Computed values

InTiF$_{5}$ in Immm / r2SCAN+U (remark: has imaginary modes) / softest phonon mode frequency (negative if unstable) -66 1/cm / upper limit of the phonon spectrum 734 1/cm / frequency of the highest longitudinal optical (LO) mode at the Γ point 734 1/cm
Cs2PdCl4 in P4/mmm / r2SCAN+rVV10 / average vibrational frequency of the cesium atoms 58 1/cm / average vibrational frequency of the palladium atoms 149 1/cm / average vibrational frequency of the chlorine atoms 169 1/cm
MgZnPtO$_{4}$ in Imma, hole transport / r2SCAN with spin–orbit coupling / maximum PF/τ at 300 K 5.8 ×10¹⁰ W/(m K² s) / maximum PF/τ at 600 K 15 ×10¹⁰ W/(m K² s) / maximum PF/τ at 900 K 23 ×10¹⁰ W/(m K² s)
CdSbS$_{2}$Cl in Pnma, 300 K / r²SCAN / median phonon group velocity (heat-carrying modes, κ$_{max}$ direction) 1.5 km s⁻¹ / median lifetime of the phonons responsible for heat conduction along the easiest heat-flow direction 2.8 ps
PtGeSe in Pca2$_{1}$ / r2SCAN with spin–orbit coupling (remark: The undoped crystal's own electrons and holes change the coefficient by 10 μV/K or more up to 10¹⁸ per cm³ at 600 K and up to 10¹⁹ at 900 K, and the second set's often at heavier doping and lower temperature too. Those values, of which some even have their sign reversed, hang on the gap, and on giving electrons and holes the same relaxation time. r2SCAN usually makes a gap too narrow. HSE06 gives these bands a gap of 0.86 eV) / undoped electrical conductivity over relaxation time along the a axis at 300 K 1.8e-05 ×10¹⁸ per Ω m s / undoped electrical conductivity over relaxation time along the a axis at 600 K 0.022 ×10¹⁸ per Ω m s / undoped electrical conductivity over relaxation time along the a axis at 900 K 0.32 ×10¹⁸ per Ω m s / intrinsic b-axis conductivity normalised by the relaxation time τ at 300 K 1.7e-05 ×10¹⁸ per Ω m s / intrinsic b-axis conductivity normalised by the relaxation time τ at 600 K 0.021 ×10¹⁸ per Ω m s / intrinsic b-axis conductivity normalised by the relaxation time τ at 900 K 0.30 ×10¹⁸ per Ω m s
LiPF$_{6}$ in R-3 / r²SCAN / F$_{vib}$ including zero-point energy at 50 K 76 meV per atom / F$_{vib}$ including zero-point energy at 100 K 74 meV per atom / F$_{vib}$ including zero-point energy at 200 K 65 meV per atom / F$_{vib}$ including zero-point energy at 298 K 50 meV per atom / F$_{vib}$ including zero-point energy at 600 K -32 meV per atom / F$_{vib}$ including zero-point energy at 1000 K -195 meV per atom
LuAuSi in P-6m2 / r2SCAN with spin–orbit coupling (remark: The undoped crystal's own electrons and holes change the coefficient by 10 μV/K or more up to 10²⁰ per cm³ at 300 K, up to 10²⁰ at 600 K and up to 10²¹ at 900 K, and the second set's often at heavier doping and lower temperature too. Those values, of which some even have their sign reversed, hang on the overlap, and on giving electrons and holes the same relaxation time. r2SCAN can close a real gap. HSE06 gives these bands no gap) / number density of carriers of each sign without doping at 300 K 5e+20 cm^-3 / number density of carriers of each sign without doping at 600 K 5.4e+20 cm^-3 / number density of carriers of each sign without doping at 900 K 6.1e+20 cm^-3
CaZn$_{2}$P$_{2}$ in P-3m1, 600 K / r²SCAN / Λ$_{median}$ of heat-carrying phonons 22 nm / median v$_{g}$ (heat carriers) 3.1 km s⁻¹ / median relaxation time of heat-carrying phonons 6.7 ps
LaYZn2As2O2 in P4mm / r²SCAN / r.m.s. amplitude of thermal vibration of As along the c-axis at T = 298 K 0.092 Å / r.m.s. amplitude of thermal vibration of As transverse to the c-axis at T = 298 K 0.094 Å / r.m.s. amplitude of thermal vibration of O along the c-axis at T = 298 K 0.095 Å / r.m.s. amplitude of thermal vibration of O transverse to the c-axis at T = 298 K 0.078 Å
BaNd$_{2}$PdO$_{5}$ in P4/mbm, 300 K / r²SCAN / phononic part of the thermal conductivity for heat flow along the crystallographic a axis 3.0 W/m·K / κ$_{L}$,b 3.0 W/m·K / LTC along the c-axis 3.2 W/m·K
Co$_{2}$FeO$_{4}$ in Imma / r2SCAN+U / per-axis rms displacement of Co atoms from equilibrium at 298 K 0.062 Å / per-axis rms displacement of Fe atoms from equilibrium at 298 K 0.066 Å / per-axis rms displacement of O atoms from equilibrium at 298 K 0.068 Å
Nb3B2 in P4/mbm, at 300 K / r²SCAN (remark: metallic, and in good metals electrons carry most of the heat; the lattice part leaves out scattering by electrons, so may be too high) / electronic contribution to the thermal conductivity at 300 K (Wiedemann–Franz law) 83 W/m·K / phononic part of the thermal conductivity for heat flow along the crystallographic a axis 140 W/m·K / κ$_{L}$,b 140 W/m·K / LTC along the c-axis 160 W/m·K; vs experiment: thermal conductivity = 12 W/(m K) (300 K)
BaV$_{2}$O$_{6}$ in C222, hole transport / r2SCAN with spin–orbit coupling / maximum PF/τ at 300 K 7.1 ×10¹⁰ W/(m K² s) / maximum PF/τ at 600 K 8.5 ×10¹⁰ W/(m K² s) / maximum PF/τ at 900 K 8.4 ×10¹⁰ W/(m K² s)
RbCd(CO$_{3}$)F in P-6c2 / r²SCAN (remark: signs depend on the cell's orientation) / piezo constant e22 0.02 C m⁻²
Cr$_{2}$AlC in R3m / r²SCAN / per-axis rms displacement of Cr atoms from equilibrium at 0 K 0.036 Å / per-axis rms displacement of Al atoms from equilibrium at 0 K 0.049 Å / per-axis rms displacement of C atoms from equilibrium at 0 K 0.051 Å
Ba$_{2}$Bi$_{2}$O$_{5}$ in P2$_{1}$/c, Bi 4f7/2 core electrons / HSE06 / binding energy E$_{B}$ (E$_{VBM}$ = 0) 155.45 eV
PtSnO4 in I41md, holes / HSE06 with spin–orbit coupling / thermopower at 300 K for a doping level of 1e+18 cm⁻³ 720 uV/K / thermopower at 300 K for a doping level of 1e+19 cm⁻³ 522 uV/K / thermopower at 300 K for a doping level of 1e+20 cm⁻³ 326 uV/K / thermopower at 300 K for a doping level of 1e+21 cm⁻³ 144 uV/K
Sr2SnO2S2 in C2/m, at 600 K / r²SCAN / 50% thermal conductivity accumulation frequency at 100 nm grain size 61 1/cm / 90% thermal conductivity accumulation frequency at 100 nm grain size 261 1/cm
MgCoP4O12 in C2/c / r2SCAN+U / P–O nearest-neighbor distance 1.47 Å / Mg–O nearest-neighbor distance 2.00 Å / Co–O nearest-neighbor distance 2.03 Å
Ge3Si13 in P1 / r²SCAN / strongest IR peak position 172 1/cm / integrated intensity of the strongest infrared absorption band 0.55 km/mol / total integrated IR intensity 7.14 km/mol / ω$_{LO}$,max 507 1/cm
La$_{3}$ONS$_{2}$ in C2/m, 600 K / r²SCAN / median phonon group velocity (heat-carrying modes, κ$_{max}$ direction) 1.9 km s⁻¹ / median lifetime of the phonons responsible for heat conduction along the easiest heat-flow direction 7.7 ps
Pt$_{5}$Al$_{3}$ in Pbam, 300 K / r²SCAN / percentage ratio of third-order to harmonic forces under classical thermal sampling 18 / percentage contribution of four-phonon processes to the scattering of heat-carrying phonons 11 / percentage contribution of tunneling to thermal conductivity 12
KTlO in C2/m / HSE06 with spin–orbit coupling / Seebeck coefficient at zero doping and 900 K with 1/τ(E) ∝ DOS(E) -999 uV/K
α-Zr2O(PO4)2 in C2/m / r²SCAN / optical dielectric constant 3.23 / ionic dielectric constant 6.46 / refractive index (RI) 1.80 / birefringence Δn 0.037 / reflectivity below the band gap 0.081 / electronic part of the polarisability (α$_{el}$) 17.6 Å³ per formula unit
Sr$_{2}$FeCrAsO$_{3}$ in P4/nmm / r²SCAN (remark: without LO-TO splitting) / highest optical phonon frequency at Γ 661 1/cm
LiInO$_{2}$ in I4$_{1}$/amd / r²SCAN / mean onsite force constant of the lithium atoms 39 N/m / mean onsite force constant of the indium atoms 292 N/m / mean onsite force constant of the oxygen atoms 161 N/m
CdO in P3m1 / r2SCAN with spin–orbit coupling (remark: The undoped crystal's own electrons and holes change the coefficient by 10 μV/K or more up to 10¹⁹ per cm³ at 300 K, up to 10²⁰ at 600 K and up to 10²⁰ at 900 K, and the second set's often at heavier doping and lower temperature too. Those values, of which some even have their sign reversed, hang on the gap, and on giving electrons and holes the same relaxation time. r2SCAN usually makes a gap too narrow. HSE06 gives these bands a gap of 1.04 eV) / undoped electrical conductivity over relaxation time at 300 K 0.21 ×10¹⁸ per Ω m s / undoped electrical conductivity over relaxation time at 600 K 1.2 ×10¹⁸ per Ω m s / undoped electrical conductivity over relaxation time at 900 K 2.6 ×10¹⁸ per Ω m s
double perovskite Ba$_{2}$InNbO$_{6}$, In 3d core electrons, reference: indium, in space group 139 / r²SCAN / binding energy E$_{B}$ (E$_{VBM}$ = 0) 442.46 eV / binding energy shift ΔE$_{B}$ -1.44 eV / initial-state BE shift -3.14 eV / screening contribution to ΔE$_{B}$ 1.70 eV
SrMgB2O5 in P21/c, electrons / r2SCAN with spin–orbit coupling / thermopower at 900 K for a doping level of 1e+18 cm⁻³ -548 uV/K / thermopower at 900 K for a doping level of 1e+19 cm⁻³ -352 uV/K / thermopower at 900 K for a doping level of 1e+20 cm⁻³ -167 uV/K
Sr$_{3}$Si$_{2}$As$_{4}$ in C2/c, hole transport / HSE06 with spin–orbit coupling / maximum PF/τ at 300 K 12 ×10¹⁰ W/(m K² s) / maximum PF/τ at 600 K 22 ×10¹⁰ W/(m K² s) / maximum PF/τ at 900 K 27 ×10¹⁰ W/(m K² s)
Li2AgSn in F-43m / r²SCAN / phonon energy ħω below which 50% of the resistivity ρ(77 K) arises 9.2 meV
BaLaAuSeS2 in Cmcm, holes / r2SCAN with spin–orbit coupling / thermopower at 300 K for a doping level of 1e+18 cm⁻³ 525 uV/K / thermopower at 300 K for a doping level of 1e+19 cm⁻³ 332 uV/K / thermopower at 300 K for a doping level of 1e+20 cm⁻³ 170 uV/K / thermopower at 300 K for a doping level of 1e+21 cm⁻³ 63 uV/K